First-principles data

Fe2CoPt3 (P4/mmm, tetragonal), palladium-for-platinum substitution (site 3 of 4), x_Pd = 16.7% | HISS (remark: doubtful: the cell isn't fully relaxed) | density of states within about 0.4 eV of the Fermi level: 0.322 states/eV per atom | spin polarisation near the Fermi level: -43.51 % | net spin moment of the cell: 19.9 μB | largest spin moment on one atom: 3.573 μB